Computed values

When the aqueous oxidation of the Si-H bond of SiH(GeH3)2-H (a cluster model of SiGe) by H2O2 with HF (3 further explicit waters, etchant at 1 mol/L, its parts already together, multistep oxidation) is calculated with LC-ωPBE-D3(BJ)/SMD//B3LYP-D4 (remark: this method missed its lab check), the ΔG of the reactant complex vs. separated reactants (25 °C) is 21.0 kJ/mol, the Gibbs free energy of the first transition state (Si-O bond formation and H transfer) relative to the separated reactants at 25 °C is 145.0 kJ/mol, the ΔG of the adduct intermediate with respect to the separate reactants at 25 °C is 113.3 kJ/mol, the G_rel of TS2 (H–O formation, Si–H and O–O scission, 25 °C, zero at isolated reactants) is 164.5 kJ/mol and the relative Gibbs energy of the post-reaction complex (25 °C, separated reactants as zero) is -391.9 kJ/mol. When charge-compensated Ho-doped tetragonal ZrO₂ (P42/nmc) with Ho on 6.25% of cation sites and vacancies on 1.56% of O sites (stress-free, one quasi-random Zr30Ho2O63 cell) is calculated with HSE06 on r²SCAN+rVV10 geometries (remark: the same calculation in r2SCAN+rVV10 missed its lab check), the relative energy (polar Pca2_1 phase = 0) is 4.5 meV per formula unit. When the gas-phase protolysis Ru(acac)2(CO)2 + H2O2 → Ru(acac)(OOH)(CO)2 + Hacac (Hacac: acetylacetone (enol), acac: acetylacetonate) is calculated with ωB97M-V//ωB97X-D3(BJ), the Eckart-barrier tunneling enhancement factor at the highest saddle point at 100 °C is 1, the Eckart-barrier tunneling enhancement factor at the highest saddle point at 200 °C is 1, the Eckart-barrier tunneling enhancement factor at the highest saddle point at 300 °C is 1 and the Eckart-barrier tunneling enhancement factor at the highest saddle point at 400 °C is 1. When one impact of a neutral 8 eV He atom on uncovered W(100) substrate (incident along the normal, on a line that passes 1.29 Å from W at the top and 1.64 Å from W at the top, slab at 0 K) is calculated with RPBE molecular dynamics (remark: not checked against measurements; the slab relaxed to another structure in this functional; one trajectory, not a mean), the number of slab bonds that remain broken is 0.00. We ran PBEsol ΔSCF on HSE06 geometries on a Si atom (bonded to 3 O at 1.61 to 1.62 Å and 1 N at 1.69 Å; bonded to the added N; 5.2 Å into the amorphous SiO2 from the other interface) at an O vacancy with added NH (charge 0; 6.3 Å into the amorphous SiO2 from the interface) in a stack of amorphous SiO₂ on an amorphous InGaZnO₄ substrate (structural model 2) (remark: atoms' shifts narrowly missed their lab check; one small model of the interface; the frozen core made Si's shifts 12% too large in test molecules) and found that its silicon 2p binding energy minus its average over the interior of the amorphous SiO₂ lacking the defect is -0.39 eV, its initial-state contribution to the Si 2p core-level shift relative to the mean line position inside defect-free amorphous SiO₂ is -0.30 eV and its screening contribution to the Si 2p binding-energy shift with respect to the average inside the a-SiO₂ without the defect is -0.09 eV. We ran DFT (r2SCAN) on Na migration by the vacancy mechanism in TaN [P-62m] (on Ta's site, paired with a vacancy of Ta, rich limits set by the pure elements or spontaneous vacancies, ignoring other compounds) (remark: this method missed its lab check; may not be converged with the cell's size; diffusion in real samples may be far faster) and found that its Ta-rich activation energy for diffusion via equilibrium vacancies is 7.33 eV and its N-rich activation energy for diffusion via equilibrium vacancies is 4.63 eV. We ran LAK on r²SCAN geometries on GaAlAs₂ (space group P-4m2) in which Zn replaces 6.25% of the Ga atoms (6.8×10²⁰ cm⁻³) (ordered alloy, periodic array of neutral dopants, at the undoped r2SCAN lattice, no spin-orbit coupling) (remark: the same calculation in HSE06 missed its lab check) and found that its calculated doping-induced change in the separation of the host-like conduction and valence band edges is -0.023 eV. When a Ge vacancy near the interface of pseudomorphic Ge on Si(001) (5.1 Å into the Ge from interface 1, at a site bonded to 4 Ge) is calculated with hybrid DFT (HSE06) (remark: one site in one model), the net magnetic moment (spin only) in charge state 0 is 0.00 μB and the d(Ge–Ge), shortest across the vacancy in the 0 charge state is 2.80 Å. When a Ga atom (bonded to 4 O; 1.92 Å from the defect) at an O vacancy (charge +2; the missing O was bonded to 3 Ga; nearest metals Ga at 1.9 Å, Ga at 2.4 Å, Ga at 2.7 Å, Ga at 3.0 Å and Ga at 3.2 Å) in amorphous-phase Ga₂O₃ is calculated with LAK on r²SCAN geometries (remark: such values missed their lab check; a learned potential made the glass), the ⁷¹Ga NMR quadrupolar coupling parameter C_Q is -16.2 MHz. When interstitial Si in Zn4SeS3 [P-43m] (an ordered alloy) is calculated with DFT (r2SCAN), the Bader charge on Si for defect charge state q = +2 is 0.92 e, the Bader charge on Si for defect charge state q = +1 is 0.92 e, the Bader charge on Si for defect charge state q = 0 is 0.75 e, the Bader charge on Si for defect charge state q = -1 is 0.39 e and the Bader charge on Si for defect charge state q = -2 is 0.26 e. We ran DFT (r2SCAN) on an O atom (neighbours Zn at 1.91 Å (which has 4 O), Zn at 1.94 Å (4 O), In at 2.14 Å (5 O), In at 2.37 Å (4 O); 3.3 Å from the defect) at an O vacancy holding one H (charge -1; as H on metal; the missing O was bonded to 3 In and 1 Zn; nearest metals In at 2.1 Å, Zn at 2.3 Å, In at 2.4 Å, In at 2.4 Å and In at 3.1 Å) in In-Ga-Zn oxide (amorphous, 1:3:6 metal atomic ratio) (remark: such values missed their lab check; a learned potential made the glass; it may ionize in a larger cell; metals trap two of the electrons, and in HSE06 such forms are almost never as stable as charge +1) and found that its C_Q(¹⁷O) is 1.60 MHz and its EFG asymmetry parameter η is 0.77. When the reaction chd* → cyclo[CH2CHCHCHCHCH]* + H* on Mo(110) precovered with 1.7 PhEt per nm² (1.75 nm² cell, PhEt: ethylbenzene, chd: 1,3-cyclohexadiene) is calculated with RPBE//rev-vdW-DF2 (remark: the layer rearranges into a higher form than its reference, and a lower one may exist; the search may have missed a lower arrangement of the layer), the barrier height from the adsorbed reactant to the transition state is 0.36 eV. We ran CCSD(T)//ωB97X-D3(BJ) on the gas-phase dissociative ionization e⁻ + AlMe2(NHtBu) → AlMe2⁺ + NHtBu + 2 e⁻ (remark: not checked against measurements) and found that its thermochemical threshold E_th(0 K) is 10.61 eV. We ran ωB97M-V/SMD//B3LYP-D4 on the titanium silicate model compound SiF₃-OTi(OH)₃ undergoing Si–O cleavage by HF₂⁻ in aqueous medium (3 further explicit waters, etchant at 1 mol/L, associative path) (remark: this method missed its lab check; includes the metal's uptake of water; the metal may hold too few waters; forms with a further bridge, which can be much lower, were left out) and found that its Int3 adduct free energy vs. free reactants (25 °C) is -61.7 kJ/mol, its fourth transition-state free energy with respect to infinitely separated reactants (silicon–oxygen bond cleavage, 25 °C) is -6.2 kJ/mol and its relative Gibbs energy of the post-reaction complex (25 °C, separated reactants as zero) is -47.0 kJ/mol. We ran RPBE ΔSCF on r²SCAN+rVV10 geometries on a C atom (bonded to 3 H and Si) of intact adsorbed SiMeCl3 on bare Rh(111) (coverage 1.01 per nm²) (remark: its lab check passed, but had no case like this; at best metastable, as a reacted form is lower) and found that its BE(C 1s) relative to the Fermi edge with single-line experimental calibration is 284.59 eV. We ran transition-state theory on HSE06-D3(BJ)//r²SCAN+rVV10 with a ωB97M-V cluster correction on the etch step (*Si)2(*SiBr)SiBr + HF(g) → (*Si)2SiBrF + *SiHBr (HF breaking the Si-Si dimer bond) on Br-Si(100) surface (2×1, 1 Br on each dimer atom) (1.18 nm² cell) (remark: r2SCAN+rVV10 missed its lab check on barriers) and found that its log10 of the elementary-step rate per free surface site in s⁻¹ from the gas at p = 1 Torr and T = 25 °C is -27.9, its log10 of the elementary-step rate per free surface site in s⁻¹ from the gas at p = 1 Torr and T = 250 °C is -14.6, its log10 of the elementary-step rate per free surface site in s⁻¹ from the gas at p = 1 Torr and T = 600 °C is -7.5 and its common logarithm of the rate coefficient in s⁻¹ for crossing the barrier from the adsorbed state at 25 °C is -19.9.